DFT results

At the r²SCAN level, Ti2Ta2Pt4Al5Cu3 in Fmm2 (remark: doubtful: the cell and its end members may not have kept one structure) shows a ΔE_mix vs. Pmm2 TiTaPt2Al4 and Pmm2 TiTaPt2Cu4 of -16.85 meV per atom.